r2SCAN+rVV10 shifted to the HSE06 gap run on NpBr₃ (P6₃/m, hexagonal) finished: lowest photon energy with direct absorption coefficient α_dir ≥ 1 μm⁻¹ = 3.71 eV, computed absorption onset relative to the band gap = 0.07 eV, lowest photon energy with direct absorption coefficient α_dir ≥ 10 μm⁻¹ = 5.14 eV, coefficient of direct absorption for 589 nm light = 0.00 per μm, η_max of an ideal 0.5 μm thick solar cell (direct transitions only) = 0.5 %
r2SCAN shifted to the HSE06 gap run on FrKHfO₃ (Cmcm, orthorhombic) finished: lowest photon energy with direct absorption coefficient α_dir ≥ 1 μm⁻¹ = 5.43 eV, computed absorption onset relative to the band gap = 0.75 eV, lowest photon energy with direct absorption coefficient α_dir ≥ 10 μm⁻¹ = 6.52 eV, coefficient of direct absorption for 589 nm light = 0.00 per μm, η_max of an ideal 0.5 μm thick solar cell (direct transitions only) = 0.0 %
r2SCAN shifted to the HSE06 gap run on Na₃Bi₂ScS₆ (C2/m, monoclinic) finished: lowest photon energy with direct absorption coefficient α_dir ≥ 1 μm⁻¹ = 3.06 eV, computed absorption onset relative to the band gap = 0.51 eV, lowest photon energy with direct absorption coefficient α_dir ≥ 10 μm⁻¹ = 3.13 eV, coefficient of direct absorption for 589 nm light = 0.00 per μm, η_max of an ideal 0.5 μm thick solar cell (direct transitions only) = 3.5 %
r2SCAN+U shifted to the HSE06 gap run on Y₃MnO₆ (Cmc2₁, orthorhombic) finished: lowest photon energy with direct absorption coefficient α_dir ≥ 1 μm⁻¹ = 2.95 eV, computed absorption onset relative to the band gap = 0.06 eV, lowest photon energy with direct absorption coefficient α_dir ≥ 10 μm⁻¹ = 3.93 eV, coefficient of direct absorption for 589 nm light = 0.00 per μm, η_max of an ideal 0.5 μm thick solar cell (direct transitions only) = 3.7 %
r2SCAN+rVV10 shifted to the HSE06 gap run on CsCaBiCl6 (P312) finished: lowest photon energy with direct absorption coefficient α_dir ≥ 1 μm⁻¹ = 5.12 eV, computed absorption onset relative to the band gap = 0.02 eV, lowest photon energy with direct absorption coefficient α_dir ≥ 10 μm⁻¹ = 5.21 eV, coefficient of direct absorption for 589 nm light = 0.00 per μm, η_max of an ideal 0.5 μm thick solar cell (direct transitions only) = 0.0 %
r2SCAN shifted to the HSE06 gap run on Ba₂LaSbO₆ (C2/m, monoclinic) finished: lowest photon energy with direct absorption coefficient α_dir ≥ 1 μm⁻¹ = 6.25 eV, computed absorption onset relative to the band gap = 0.44 eV, lowest photon energy with direct absorption coefficient α_dir ≥ 10 μm⁻¹ = 6.56 eV, coefficient of direct absorption for 589 nm light = 0.00 per μm, η_max of an ideal 0.5 μm thick solar cell (direct transitions only) = 0.0 %
r2SCAN shifted to the HSE06 gap run on Ba₂TiOF₆ (Cc, monoclinic) finished: lowest photon energy with direct absorption coefficient α_dir ≥ 1 μm⁻¹ = 5.89 eV, computed absorption onset relative to the band gap = 0.03 eV, lowest photon energy with direct absorption coefficient α_dir ≥ 10 μm⁻¹ = 5.99 eV, coefficient of direct absorption for 589 nm light = 0.00 per μm, η_max of an ideal 0.5 μm thick solar cell (direct transitions only) = 0.0 %
r2SCAN+U shifted to the HSE06 gap run on mullite-type LaMn₂O₅ finished: lowest photon energy with direct absorption coefficient α_dir ≥ 1 μm⁻¹ = 3.39 eV, computed absorption onset relative to the band gap = 0.21 eV, lowest photon energy with direct absorption coefficient α_dir ≥ 10 μm⁻¹ = 3.75 eV, coefficient of direct absorption for 589 nm light = 0.00 per μm, η_max of an ideal 0.5 μm thick solar cell (direct transitions only) = 2.0 %
r2SCAN+rVV10 shifted to the HSE06 gap run on Na₂AgMgBr₅ (Cmc2₁, orthorhombic) finished: lowest photon energy with direct absorption coefficient α_dir ≥ 1 μm⁻¹ = 4.14 eV, computed absorption onset relative to the band gap = 0.25 eV, lowest photon energy with direct absorption coefficient α_dir ≥ 10 μm⁻¹ = 5.40 eV, coefficient of direct absorption for 589 nm light = 0.00 per μm, η_max of an ideal 0.5 μm thick solar cell (direct transitions only) = 0.0 %
r2SCAN shifted to the HSE06 gap + spin-orbit coupling run on KIF₂ (R-3m, rhombohedral) finished: lowest photon energy with direct absorption coefficient α_dir ≥ 1 μm⁻¹ = 5.78 eV, computed absorption onset relative to the band gap = 2.99 eV, lowest photon energy with direct absorption coefficient α_dir ≥ 10 μm⁻¹ = 6.45 eV, coefficient of direct absorption for 589 nm light = 0.00 per μm, η_max of an ideal 0.5 μm thick solar cell (direct transitions only) = 0.3 %
r2SCAN+rVV10 shifted to the HSE06 gap run on C8H17N3O4S2 (P21) finished: lowest photon energy with direct absorption coefficient α_dir ≥ 1 μm⁻¹ = 6.26 eV, computed absorption onset relative to the band gap = 0.00 eV, lowest photon energy with direct absorption coefficient α_dir ≥ 10 μm⁻¹ = 6.28 eV, coefficient of direct absorption for 589 nm light = 0.00 per μm, η_max of an ideal 0.5 μm thick solar cell (direct transitions only) = 0.0 %
r2SCAN+rVV10 shifted to the HSE06 gap run on C₅H₅AgClN₃O₃ (P2₁2₁2, orthorhombic) finished: lowest photon energy with direct absorption coefficient α_dir ≥ 1 μm⁻¹ = 3.75 eV, computed absorption onset relative to the band gap = 0.03 eV, lowest photon energy with direct absorption coefficient α_dir ≥ 10 μm⁻¹ = 4.14 eV, coefficient of direct absorption for 589 nm light = 0.00 per μm, η_max of an ideal 0.5 μm thick solar cell (direct transitions only) = 0.3 %
r2SCAN+rVV10 shifted to the HSE06 gap run on C₁₀H₁₃Cl₃S₂Se (P-1, triclinic) finished: lowest photon energy with direct absorption coefficient α_dir ≥ 1 μm⁻¹ = 4.11 eV, computed absorption onset relative to the band gap = 0.59 eV, lowest photon energy with direct absorption coefficient α_dir ≥ 10 μm⁻¹ = 4.96 eV, coefficient of direct absorption for 589 nm light = 0.00 per μm, η_max of an ideal 0.5 μm thick solar cell (direct transitions only) = 0.2 %
r2SCAN shifted to the HSE06 gap run on Bi₂ZnTiO₆ (I4mm, tetragonal) finished: lowest photon energy with direct absorption coefficient α_dir ≥ 1 μm⁻¹ = 3.93 eV, computed absorption onset relative to the band gap = 1.21 eV, lowest photon energy with direct absorption coefficient α_dir ≥ 10 μm⁻¹ = 4.09 eV, coefficient of direct absorption for 589 nm light = 0.00 per μm, η_max of an ideal 0.5 μm thick solar cell (direct transitions only) = 0.0 %
r2SCAN+rVV10 shifted to the HSE06 gap run on CsRbB2Br8 (P-3) finished: lowest photon energy with direct absorption coefficient α_dir ≥ 1 μm⁻¹ = 6.20 eV, computed absorption onset relative to the band gap = 0.23 eV, lowest photon energy with direct absorption coefficient α_dir ≥ 10 μm⁻¹ = 6.32 eV, coefficient of direct absorption for 589 nm light = 0.00 per μm, η_max of an ideal 0.5 μm thick solar cell (direct transitions only) = 0.0 %
r2SCAN shifted to the HSE06 gap run on Cs₃NaW₂O₈ (P-3m1, trigonal) finished: lowest photon energy with direct absorption coefficient α_dir ≥ 1 μm⁻¹ = 6.66 eV, computed absorption onset relative to the band gap = 0.08 eV, lowest photon energy with direct absorption coefficient α_dir ≥ 10 μm⁻¹ = 6.71 eV, coefficient of direct absorption for 589 nm light = 0.00 per μm, η_max of an ideal 0.5 μm thick solar cell (direct transitions only) = 0.0 %
r2SCAN+U shifted to the HSE06 gap run on LiScVCl₆ (P-31c, trigonal) finished: lowest photon energy with direct absorption coefficient α_dir ≥ 1 μm⁻¹ = 3.40 eV, computed absorption onset relative to the band gap = 0.16 eV, lowest photon energy with direct absorption coefficient α_dir ≥ 10 μm⁻¹ = 3.48 eV, coefficient of direct absorption for 589 nm light = 0.00 per μm, η_max of an ideal 0.5 μm thick solar cell (direct transitions only) = 1.3 %
r2SCAN shifted to the HSE06 gap run on Li₂O₂ (P-6m2, hexagonal) finished: lowest photon energy with direct absorption coefficient α_dir ≥ 1 μm⁻¹ = 4.60 eV, computed absorption onset relative to the band gap = 0.68 eV, lowest photon energy with direct absorption coefficient α_dir ≥ 10 μm⁻¹ = 8.43 eV, coefficient of direct absorption for 589 nm light = 0.00 per μm, η_max of an ideal 0.5 μm thick solar cell (direct transitions only) = 0.0 %
r2SCAN+rVV10 shifted to the HSE06 gap run on KSr₂SbBr₈ (P2/m, monoclinic) finished: lowest photon energy with direct absorption coefficient α_dir ≥ 1 μm⁻¹ = 3.27 eV, computed absorption onset relative to the band gap = 0.00 eV, lowest photon energy with direct absorption coefficient α_dir ≥ 10 μm⁻¹ = 3.61 eV, coefficient of direct absorption for 589 nm light = 0.00 per μm, η_max of an ideal 0.5 μm thick solar cell (direct transitions only) = 2.4 %
r2SCAN+rVV10 shifted to the HSE06 gap run on C12H8Br2N2O2Ru (Pc) finished: lowest photon energy with direct absorption coefficient α_dir ≥ 1 μm⁻¹ = 3.19 eV, computed absorption onset relative to the band gap = 0.11 eV, lowest photon energy with direct absorption coefficient α_dir ≥ 10 μm⁻¹ = 3.38 eV, coefficient of direct absorption for 589 nm light = 0.00 per μm, η_max of an ideal 0.5 μm thick solar cell (direct transitions only) = 2.4 %
r2SCAN+rVV10 shifted to the HSE06 gap run on NaBC₆H₃F₅ (P2₁, monoclinic) finished: lowest photon energy with direct absorption coefficient α_dir ≥ 1 μm⁻¹ = 5.61 eV, computed absorption onset relative to the band gap = 0.62 eV, lowest photon energy with direct absorption coefficient α_dir ≥ 10 μm⁻¹ = 5.68 eV, coefficient of direct absorption for 589 nm light = 0.00 per μm, η_max of an ideal 0.5 μm thick solar cell (direct transitions only) = 0.0 %
r2SCAN shifted to the HSE06 gap run on Na2[B(OH)4]Cl (P4/nmm) finished: lowest photon energy with direct absorption coefficient α_dir ≥ 1 μm⁻¹ = 7.42 eV, computed absorption onset relative to the band gap = 0.73 eV, lowest photon energy with direct absorption coefficient α_dir ≥ 10 μm⁻¹ = 8.13 eV, coefficient of direct absorption for 589 nm light = 0.00 per μm, η_max of an ideal 0.5 μm thick solar cell (direct transitions only) = 0.0 %
r2SCAN+rVV10 shifted to the HSE06 gap run on CsKHfS₃ (C2/c, monoclinic) finished: lowest photon energy with direct absorption coefficient α_dir ≥ 1 μm⁻¹ = 3.35 eV, computed absorption onset relative to the band gap = 0.14 eV, lowest photon energy with direct absorption coefficient α_dir ≥ 10 μm⁻¹ = 3.71 eV, coefficient of direct absorption for 589 nm light = 0.00 per μm, η_max of an ideal 0.5 μm thick solar cell (direct transitions only) = 1.9 %
r2SCAN shifted to the HSE06 gap run on IrPS (Pca2₁, orthorhombic) finished: lowest photon energy with direct absorption coefficient α_dir ≥ 1 μm⁻¹ = 3.33 eV, computed absorption onset relative to the band gap = 0.76 eV, lowest photon energy with direct absorption coefficient α_dir ≥ 10 μm⁻¹ = 3.41 eV, coefficient of direct absorption for 589 nm light = 0.00 per μm, η_max of an ideal 0.5 μm thick solar cell (direct transitions only) = 1.5 %
r2SCAN+U+rVV10 shifted to the HSE06 gap run on K₃AgCo₂Br₈ (P-3m1, trigonal) finished: lowest photon energy with direct absorption coefficient α_dir ≥ 1 μm⁻¹ = 3.88 eV, computed absorption onset relative to the band gap = 0.42 eV, lowest photon energy with direct absorption coefficient α_dir ≥ 10 μm⁻¹ = 4.21 eV, coefficient of direct absorption for 589 nm light = 0.00 per μm, η_max of an ideal 0.5 μm thick solar cell (direct transitions only) = 0.4 %
r2SCAN+rVV10 shifted to the HSE06 gap run on Sr₂CaSe₃ (Immm, orthorhombic) finished: lowest photon energy with direct absorption coefficient α_dir ≥ 1 μm⁻¹ = 3.71 eV, computed absorption onset relative to the band gap = 0.69 eV, lowest photon energy with direct absorption coefficient α_dir ≥ 10 μm⁻¹ = 3.86 eV, coefficient of direct absorption for 589 nm light = 0.00 per μm, η_max of an ideal 0.5 μm thick solar cell (direct transitions only) = 0.4 %
r2SCAN shifted to the HSE06 gap run on Na3La2YS6 (C2/m) finished: lowest photon energy with direct absorption coefficient α_dir ≥ 1 μm⁻¹ = 3.86 eV, computed absorption onset relative to the band gap = 0.50 eV, lowest photon energy with direct absorption coefficient α_dir ≥ 10 μm⁻¹ = 3.93 eV, coefficient of direct absorption for 589 nm light = 0.00 per μm, η_max of an ideal 0.5 μm thick solar cell (direct transitions only) = 0.3 %
r2SCAN+rVV10 shifted to the HSE06 gap run on C₅H₅CoN₇O₂ (P2₁/c, monoclinic) finished: lowest photon energy with direct absorption coefficient α_dir ≥ 1 μm⁻¹ = 3.42 eV, computed absorption onset relative to the band gap = 0.09 eV, lowest photon energy with direct absorption coefficient α_dir ≥ 10 μm⁻¹ = 4.32 eV, coefficient of direct absorption for 589 nm light = 0.00 per μm, η_max of an ideal 0.5 μm thick solar cell (direct transitions only) = 1.4 %
r2SCAN shifted to the HSE06 gap run on KHf2(PO4)3 (R-3c) finished: lowest photon energy with direct absorption coefficient α_dir ≥ 1 μm⁻¹ = 7.23 eV, computed absorption onset relative to the band gap = 0.19 eV, lowest photon energy with direct absorption coefficient α_dir ≥ 10 μm⁻¹ = 7.37 eV, coefficient of direct absorption for 589 nm light = 0.00 per μm, η_max of an ideal 0.5 μm thick solar cell (direct transitions only) = 0.0 %
r2SCAN shifted to the HSE06 gap run on BaLa₂F₈ (C2/m, monoclinic) finished: lowest photon energy with direct absorption coefficient α_dir ≥ 1 μm⁻¹ = 9.43 eV, computed absorption onset relative to the band gap = 0.04 eV, lowest photon energy with direct absorption coefficient α_dir ≥ 10 μm⁻¹ = 9.60 eV, coefficient of direct absorption for 589 nm light = 0.00 per μm, η_max of an ideal 0.5 μm thick solar cell (direct transitions only) = 0.0 %
r2SCAN shifted to the HSE06 gap run on Bi6O5F8 (P1) finished: lowest photon energy with direct absorption coefficient α_dir ≥ 1 μm⁻¹ = 4.51 eV, computed absorption onset relative to the band gap = 0.34 eV, lowest photon energy with direct absorption coefficient α_dir ≥ 10 μm⁻¹ = 5.26 eV, coefficient of direct absorption for 589 nm light = 0.00 per μm, η_max of an ideal 0.5 μm thick solar cell (direct transitions only) = 0.0 %
r2SCAN+rVV10 shifted to the HSE06 gap run on CsNa₂BS₃ (Pmmn, orthorhombic) finished: lowest photon energy with direct absorption coefficient α_dir ≥ 1 μm⁻¹ = 4.28 eV, computed absorption onset relative to the band gap = 0.81 eV, lowest photon energy with direct absorption coefficient α_dir ≥ 10 μm⁻¹ = 4.54 eV, coefficient of direct absorption for 589 nm light = 0.00 per μm, η_max of an ideal 0.5 μm thick solar cell (direct transitions only) = 0.1 %